Simulation summary

crystal	theory	remark	result
amorphous Fe-B-P (13 at.% B and 5 at.% P, balance Fe)	r2SCAN	a learned potential made the glass	density 7.314 g/cm³; mean coordination 12.3; mean bond length 2.509 Å; formation energy 0.00769 eV/atom
SiO2-K2O-Na2O-P2O5 glass (molar ratio 66.7:20:6.7:6.7)	r2SCAN+rVV10	a learned potential made the glass	density 2.385 g/cm³; Young's modulus 36.7 GPa; mean coordination of the cations 4.95; mean bond length 2.192 Å; formation energy -2.73 eV/atom
amorphous Al25.1Si8.4Y8.4O40.7N17.5	r2SCAN+rVV10	a learned potential made the glass	density 3.545 g/cm³; Young's modulus 152 GPa; mean coordination of the cations 4.69; mean bond length 1.951 Å; formation energy -2.69 eV/atom
amorphous Si18S67.2Se14.8	a learned potential	-	density 2.079 g/cm³; number density 32.72 atoms/nm³; mean coordination 2.371